Calculated properties

formula & space group & system & functional & remark & result \\
\hline
cubic Y2O3 & Ia-3 & Ge on Y's site next to N on O's site, charge +3, spin 1/2, on the Y site with 6 O at a mean 2.28 Å, about C1 symmetry, nucleus: Ge with 4 O at 1.85 to 1.94 Å and 1 N at 1.90 Å, part of the defect, 1.9 Å from the atom with the most spin & DD-PBE0 on HSE06 geometries & - & C_Q(⁷³Ge) -11.0 MHz; spin density integrated over the atom's Voronoi cell -0.005 electrons \\
α-cristobalite SiO2(101) with a single-silanol density of 4.9 nm⁻² & - & band of the Ru-C stretch of CH bonded to two C and Ru (one mode per cell) at the reacting site before the step O-Ru(C5H5)* + H2O → O-Ru(OH)* + CpH (earlier: RuCp2 binds at O-H and loses Cp as CpH), supercell cross-section 1.6 nm² & r²SCAN+rVV10 & less sure, as it couples to atoms that were held & share of the assigned vibration in the band 69 % \\
reaction Ta((CH3)3CN)(HN(CH3)2)(N(CH3)2)2(NH)* → Ta((CH3)3CN)(N(CH3)2)2(NH)* + HN(CH3)2* on N-terminated ε-TaN(10-11) & - & - & harmonic transition-state theory on rev-vdW-DF2 & this method missed its lab check on barriers; only an estimate, as no saddle converged & log10 k_f(200 °C) in s⁻¹ 7.0; log10 k_f(300 °C) in s⁻¹ 8.1; log10 k_f(400 °C) in s⁻¹ 8.8; log10(k_rev/s⁻¹) at 300 °C, per site at unit coverages -8.7 \\
OH-terminated amorphous InGaZnO4 (6.9 OH nm⁻²) & - & band of the bend of OH bonded to two Zn (mixed with the bend of OH bonded to Ga; the higher in wavenumber of 2 such; one mode per cell) at the reacting site before the step O-H* + O-AlMe2* → (O)2AlMe* + CH4 (earlier: AlMe3 monomer binds at O-H and loses Me as CH4), supercell cross-section 1.2 nm² & r²SCAN+rVV10 & not checked against measurements; one small patch, and a learned potential made the glass; noisy force constants & integrated IR absorption intensity per cell, polarised along the surface normal 0.5 km/mol \\
intergranular diffusion of B along the Σ5 (001) twist grain boundary of fcc Ir & - & - & RPBE & the same calculation in r2SCAN missed its lab check; may depend on the cell's width & interstitial B migration energy along [310] 1.56 eV \\
step SiH2I2* → SiH2I* + I* on I-precovered NiSi(111) (Ni/Si termination, 5.2 I nm⁻²) & - & cell cross-section 1.16 nm^2 & r²SCAN+rVV10//rev-vdW-DF2 & the same calculation in rev-vdW-DF2 missed its lab check on clean surfaces' barriers; the surface itself rearranges & transition-state energy referenced to the vapour-phase reactant 1.25 eV \\
β-gallia & C2/m & Mg dopant on a Ga site paired with an Al dopant on a Ga site, most favourable atomic arrangement for each defect charge & DD-r²SCAN & the supercell may bias an open shell's anisotropy; not checked against measurements & minimum principal component of the elastic dipole tensor, charge state +1, Fermi level at the valence band maximum (positive for expansion) 0.7 eV; P_2 (principal elastic dipole components ordered P_1 ≤ P_2 ≤ P_3, positive = expansive), q = +1, E_F = E_VBM 2.8 eV; largest principal value of the elastic dipole tensor in charge state +1 with the Fermi level at the VBM (positive for lattice expansion) 5.1 eV \\
wurtzite GaN & P63mc & Sc on Ga's site next to a vacancy of N, charge +2, spin 1/2, about Cs symmetry, nucleus: Ga with 4 N at 1.92 to 1.98 Å, 6.35 Å from the atom with the most spin, mean of 2 alike & HSE06 & rough, as it's sensitive to the k-mesh; the isotropic part lacks core polarization & ⁶⁹Ga A-tensor eigenvalue of least magnitude 18.0 MHz; ⁶⁹Ga principal hyperfine coupling constant (second largest in magnitude) 18.4 MHz; principal value of A(⁶⁹Ga) with the greatest magnitude 22.4 MHz \\
C & Fd-3m & Be on C's site next to N on C's site, charge 0, spin 1/2, about Cs symmetry, nucleus: C with 3 C at 1.49 to 1.51 Å and 1 Be at 1.77 Å, with the most spin & r²SCAN on HSE06 geometries & - & spin density integrated over the atom's Voronoi cell 0.310 electrons \\
Al(CH3)3 adsorbed on Al-terminated Al3Ti(110) precovered with 10.0 Cl per nm² & - & 1.4 nm² cell & optB88-vdW//rev-vdW-DF2 & the same calculation in rev-vdW-DF2 missed its lab check on clean surfaces; the surface itself rearranges; an adsorbed state may be short-lived; the layer has a lower arrangement that the search missed; may include a further rebuilding of the surface; it binds differently on the clean surface & E_ads − E_ads(clean surface), positive if weaker 0.17 eV \\
Mo(110) with no preadsorbed species & - & band of the symmetric Mo-N stretch of N bonded to two C and two Mo (mixed with the motion of the slab's own bonds; one mode per cell) at the reacting site before the step NMe2* → NMe* + CH3* (earlier: NMe2 is adsorbed alone), supercell cross-section 1.1 nm² & rev-vdW-DF2 & - & mean bond distance of the stretching bonds 2.205 Å \\
a-InZnO (In:Zn = 1:2) & - & O atom (bonded to 2 In and 2 Zn; 3.58 Å from the defect) at an O vacancy holding two H (charge +2; as one H on metal and a hydroxyl; the missing O was bonded to 1 In and 3 Zn; nearest metals Zn at 1.9 Å, Zn at 2.0 Å, In at 2.2 Å, Zn at 2.2 Å and Zn at 2.8 Å) & HSE06 on r²SCAN geometries & such values missed their lab check; a learned potential made the glass & oxygen-17 quadrupolar coupling C_Q -3.20 MHz \\
a Si dangling bond (backed by three O) near the interface of nitrided SiO2 on Si0.75Ge0.25(110) strained to Si & - & 6.1 Å into the amorphous SiO2 from interface 1, total charge 0, reaction: Si• + HF → Si-F + H & LC-ωPBE & one path at one site in one model; the released atom ends up bonded, not free; the reactants have a lower arrangement; not checked against measurements & energy of the reaction-path starting point relative to the neutral dangling bond and HF at infinite separation -0.13 eV \\
a-GaZnO (Ga:Zn = 1:2) & - & Zn atom (bonded to 4 O; 3.14 Å from the defect) at an O vacancy holding one H (charge +1; as H on metal; the missing O was bonded to 1 Ga and 3 Zn; nearest metals Zn at 1.8 Å, Zn at 1.9 Å, Zn at 2.8 Å, Ga at 3.0 Å and Zn at 3.2 Å) & r²SCAN & not checked against measurements; a learned potential made the glass; includes a lasting rearrangement of the glass; without the cell's charged background, about 0.2 eV higher per unit of positive charge; with the core hole its sign may differ & initial-state chemical shift of the Zn 1s binding energy from its mean in the defect-free film 0.49 eV; initial-state chemical shift of the Zn 1s XPS binding energy from the same atom's defect-free value 0.15 eV \\
a 5-atom Cu cluster on Si(111), with one H on each top Si atom & - & - & r²SCAN+rVV10 & this method missed its lab check; reactions weren't searched for, so a lower one may exist & energy of the surface-bond-breaking configuration relative to the lowest-energy intact configuration -2.37 eV \\
hafnon (hafnium(IV) silicate) & - & vanadium dopant on a Hf site, charge -2, spin 3/2, about C2v symmetry, nucleus: Hf with 8 O at 2.06 to 2.31 Å, 3.44 Å from the atom with the most spin, mean of 2 alike & r²SCAN on HSE06 geometries & - & spin density integrated over the atom's Voronoi cell 0.006 electrons \\
aqueous cleavage of the Zn-O bond of Zn(OH)(H2O)2-OIn(OH)2(H2O) (a cluster model of an oxide of In, Ga, Zn or Sn, such as IGZO or ITO) by water & - & +3 explicit H2O, pure H2O, hydrolysis & ωB97M-V/SMD//B3LYP-D4 & this method missed its lab check; includes the metal's uptake of water; the metal may hold too few waters; forms with a further bridge, which can be much lower, were left out & electronic activation energy ΔE‡ for breaking the Zn–O bond, referenced to infinitely separated reactants -41.3 kJ/mol; electronic energy of the post-reaction complex with respect to the separated reactants -39.1 kJ/mol \\
c-boron nitride & - & Sc dopant on a B site, in the q = 0 charge state & r²SCAN & such values missed their lab check & N 1s ΔBE (initial state, defective minus perfect crystal, 4-atom average at 1.9 Å from the defect center) -1.13 eV; N 1s ΔBE (initial state, defective minus perfect crystal, 4-atom average at 3.0 Å from the defect center) 0.14 eV \\
bare InP(110) surface & - & surface P atom (bonded to 3 In, and to Si of the adsorbate; 0.4 Å below the adsorbate-free surface's top heavy atom) beside reacted SiH2I2 (split into H2ISi (on In and P) and I (on In)), coverage = 0.68/nm2 & r²SCAN on r²SCAN+rVV10 geometries & other products may be lower & ground-state QTAIM charge of P -1.20 e; net Bader charge of the core-ionized phosphorus atom, core-hole charge included -1.13 e \\
excess Be atom in non-crystalline Ta39Al14N47 & - & inserted into the largest voids, then relaxed, average over sites & PBEsol on r²SCAN geometries & the same calculation in r2SCAN missed its lab check; a learned potential made the glass; single hops understate the barrier to diffusion & lowest hopping barrier (single jump) 0.96 eV; E_sol at the saddle point of the easiest hop, referenced to bulk Be 1.20 eV \\
bare TiN(100) surface & - & F atom (bonded to C, and to Ti of the surface) of intact adsorbed CH3F, coverage = 0.86/nm2 & r²SCAN+rVV10 & - & length of the F–C bond 1.41 Å; fluorine–titanium bond distance to the surface 2.33 Å; z coordinate relative to the highest non-hydrogen atom of the slab without adsorbate 2.2 Å \\
the product complex of the gas-phase ligand exchange IrCl(CO)3 + AlI3 → IrI(CO)3 + AlClI2 & - & singlet & ωB97X-D3(BJ) & - & ΔS with respect to the free reactants at 298 K and 1 bar -175.6 J/(mol K); Ir–I bond length (additional bond between the reactants) 2.76 Å; Mayer bond order of the extra iridium–iodine bond connecting the two reactant fragments 0.41; net charge of the first reactant fragment from Hirshfeld population analysis -0.03 e \\
amorphous In-Ga-Zn oxide (In:Ga:Zn = 2:1:3) & - & O atom (bonded to 2 In, 1 Ga and 1 Zn; 3.01 Å from the defect) at an O vacancy (charge 0; the missing O was bonded to 2 In and 1 Zn; nearest metals In at 2.0 Å, Zn at 2.3 Å, In at 2.6 Å, Zn at 2.6 Å and In at 3.0 Å) & r²SCAN & not checked against measurements; a learned potential made the glass; it may ionize in a larger cell; with the core hole its sign may differ & initial-state chemical shift of the O 1s binding energy from its mean in the defect-free film 0.63 eV; initial-state chemical shift of the O 1s XPS binding energy from the same atom's defect-free value 0.20 eV \\
a-InGaO (In:Ga = 2:1) & - & O atom (neighbours Ga at 1.88 Å (which has 4 O), In at 2.09 Å (5 O), In at 2.13 Å (5 O); 2.59 Å from the defect) at an O vacancy (charge +2; the missing O was bonded to 4 In; nearest metals In at 2.1 Å, In at 2.2 Å, In at 2.4 Å, In at 2.7 Å and In at 3.2 Å), 1 eV broadening, energies calibrated against the measured ZnO peak & LAK with a full core hole on r²SCAN geometries & such values missed their lab check; a learned potential made the glass & oxygen K-edge absorption peak energy (5th of 5 peaks) 545.0 eV \\
a free-standing (101) film of 6 cation layers cut from tetragonal (P42/nmc) ZrO2 & - & indexed on a 3.6 × 3.6 × 5.2 Å cell, with 2 H2O taken up on each face, doped with 1 Si for Zr per 45 Å² cell, dopants in the outermost cation layer & LDA on r²SCAN+rVV10 geometries & not checked against measurements; sensitive to the arrangement of H & change in vacuum-level discontinuity on dopant incorporation (surface near the dopants minus remote surface) 0.07 eV \\
a-InZnO (In:Zn = 1:5) & - & Zn atom (bonded to 4 O; 3.73 Å from the defect) at an O vacancy holding one H (charge -1; as H on metal; the missing O was bonded to 1 In and 3 Zn; nearest metals Zn at 1.8 Å, Zn at 2.0 Å, Zn at 2.2 Å, In at 2.7 Å and Zn at 3.0 Å) & LAK on r²SCAN geometries & such values missed their lab check; a learned potential made the glass; it may ionize in a larger cell; metals trap two of the electrons, and in HSE06 such forms are almost never as stable as charge +1; includes a lasting rearrangement of the glass & ⁶⁷Zn NMR quadrupolar coupling parameter C_Q -24.4 MHz \\
amorphous indium gallium zinc oxide with an atomic ratio of In:Ga:Zn = 2:3:1 & - & Ga atom (bonded to 5 O; 3.81 Å from the defect) at an O vacancy (charge +2; the missing O was bonded to 1 In and 2 Ga; nearest metals Ga at 2.3 Å, Ga at 2.4 Å, In at 2.6 Å, Zn at 2.8 Å and Ga at 3.1 Å) & r²SCAN & not checked against measurements; a learned potential made the glass; includes a lasting rearrangement of the glass; without the cell's charged background, about 0.2 eV higher per unit of positive charge; with the core hole its sign may differ & initial-state chemical shift of the Ga 1s binding energy from its mean in the defect-free film 0.19 eV; initial-state chemical shift of the Ga 1s XPS binding energy from the same atom's defect-free value -0.02 eV \\
amorphous Ga-Zn oxide (Ga:Zn = 5:1) & - & O atom (bonded to 1 Ga and 2 Zn at 1.80 to 1.95 Å), defect-free, quenched sample 5 & r²SCAN with semicore states & such values missed their lab check; a learned potential made the glass & oxygen-17 quadrupolar coupling C_Q 5.31 MHz \\
0°-aligned GaS bilayer with one layer shifting laterally from AbbA BccB to AbbA CaaC registry & - & under a normal load of 2 GPa, stacking sequence read from the bottom, uppercase = anion & rev-vdW-DF2 & not checked against measurements & in-plane lattice parameter a constrained to the monolayer value 3.600 Å; electrostatic potential step change (top − bottom, in vacuum) 57.6 mV; switchable vertical polarization in 2D (half the absolute difference in areal dipole density between the two states) 0.255 pC/m; peak shear stress between the layers 617 MPa; single-layer 2D elastic constant C11 85.2 N/m; single-layer 2D elastic constant C12 19.5 N/m \\
bare Ti(0001) & - & ordered monolayer of the phosphonic acid C10H6F17O3P (R-PO(OH)2 → RPO3H* + ½ H2, R = 1H,1H,2H,2H-perfluorodecyl), 2.25 molecules per nm², 1 per cell & r²SCAN+rVV10 on rev-vdW-DF2 geometries & not checked against measurements; r2SCAN+rVV10's magnetism here may be an artefact & work function of the bare surface 4.63 eV \\
a shorted capacitor of polar (Pca21) Hf0.5Zr0.5O2 (001) between Mo(110) electrodes & - & 8 cation planes thick, ordered alloy, bcc Mo strained to fit the film, single domain, polarization counted from cubic fluorite, with Sn in place of all the outermost cations at its top interface & RPBE on r²SCAN+rVV10 geometries & not checked against measurements; an interface reacted & up-minus-down polarization difference in n-type SBH, averaged over both electrodes -0.25 eV; excess energy of the P↑ state over the P↓ state -0.82 J/m^2 \\
SiH3(NiPr2) adsorbed on Si0.5Ge0.5(100) with OH on the Si and H on the Ge of each dimer, on alternate sides of the row & - & coverage 0.82 × 10¹⁴ cm⁻², molecular state & RPBE-D3//r²SCAN+rVV10 & not checked against measurements; one random arrangement of the alloy & electronic adsorption energy ΔE_ads, exothermic negative -0.62 eV \\